Calculations on amorphous La92Hf8 oxide with DFT (r2SCAN) (remark: a learned potential made the glass) yield a static dielectric constant of 26.9.
Calculations on La0.7Ta0.3O1.8 glass with DFT (r2SCAN) (remark: a learned potential made the glass) yield a static dielectric constant of 23.8.
Calculations on amorphous C58Si42 at 2.608 g/cm³ with r2SCAN with HSE06's shift (remark: a learned potential made the glass; this method failed a lab check: refractive index) yield a refractive index at 633 nm of 2.947.
Calculations on Zr0.53Si0.39Ta0.08O2.04 glass with DFT (r2SCAN) (remark: a learned potential made the glass) yield a static dielectric constant of 13.0.
With DFT (r2SCAN), we obtain for Si0.42Ti0.35Ta0.23O2.12 glass (remark: a learned potential made the glass) a static dielectric constant of 10.5.
With DFT (r2SCAN), we obtain for amorphous Ti69Al23Ta8 oxide (remark: a learned potential made the glass) a static dielectric constant of 22.6.
Calculations on Ta0.73Mg0.27O2.1 glass with r2SCAN with HSE06's shift (remark: a learned potential made the glass) yield a calculated Tauc gap of 4.73 eV and a refractive index at 633 nm of 2.038.
Calculations on Hf0.81Al0.13Ti0.06Ox glass with r2SCAN with HSE06's shift (remark: a learned potential made the glass) yield a calculated Tauc gap of 4.52 eV and a refractive index at 633 nm of 2.076.
Calculations on S0.37Se0.24As0.22Ge0.17 glass with DFT (r2SCAN) (remark: a learned potential made the glass) yield a static dielectric constant of 8.01.
Calculations on Si0.39B0.31Al0.15Ti0.15O1.77 glass with r2SCAN+rVV10 (remark: a learned potential made the glass) yield a density of 2.415 g/cm³, a Young's modulus of 54.9 GPa, a mean coordination of the cations of 3.85, a mean bond length of 1.623 Å and a formation energy of -2.90 eV/atom.
Calculations on Se0.65As0.27In0.08 glass with r2SCAN with HSE06's shift (remark: a learned potential made the glass) yield a refractive index at 1550 nm of 2.854.
Calculations on non-crystalline Fe0.44B0.35Co0.21 with DFT (r2SCAN) (remark: a learned potential made the glass) yield a density of 7.284 g/cm³, a mean coordination of 11.7, a mean bond length of 2.361 Å and a formation energy of -0.0382 eV/atom.